With transition-state theory on r²SCAN+rVV10, we obtain for the reaction SiH3* + H* → SiH2* + H2(g) (elimination from an adsorbed fragment; the group's H leaves with the other site's H) at two neighbouring rebonded atoms at a step's foot (Si-SiH3 and Si-H) on otherwise hydrogen-covered silicon (001)-(2×1) surface with SB steps in the rebonded configuration (surface supercell of 4.73 nm²) (remark: not checked against measurements) a log10 of the rate coefficient for crossing the barrier, in s⁻¹, at 400 °C of -9.3, a log10 of the rate coefficient for crossing the barrier, in s⁻¹, at 600 °C of -4.2, a log10 of the rate coefficient for crossing the barrier, in s⁻¹, at 800 °C of -1.1 and a log10 of the rate coefficient for crossing the barrier, in s⁻¹, at 1000 °C of 1.1.

With transition-state theory on r²SCAN+rVV10, we obtain for the reaction Si2H6(g) + H* → SiH3* + SiH4(g) (exchange with a surface group; the two bonds swap partners) at a surface Ge atom next to Ge on H-terminated Si(001)-(2×1) (surface supercell of 2.36 nm²) (remark: not checked against measurements) a log10(k/s⁻¹) from the adsorbed state at 800 °C of 3.0.

With transition-state theory on rev-vdW-DF2//r²SCAN+rVV10, we obtain for the etch step (*CH2)2(*O)SiF + HF(g) + HF(g) → (*CH2)(*O)SiF2 + *CH3 + HF(g) (HF breaking the Si-C back bond, with a second HF as the proton's relay; CH2 in place of two of the site's O neighbours) on silanol-terminated alpha-cristobalite SiO₂ (101) surface, 4.9 OH nm⁻², all single silanols (cell area 1.63 nm²) (remark: r2SCAN+rVV10 missed its lab check on barriers) a log10(k/s⁻¹) from the adsorbed state at 25 °C of -27.7, a log10(k/s⁻¹) from the adsorbed state at 250 °C of -10.6 and a log10(k/s⁻¹) from the adsorbed state at 600 °C of -1.5.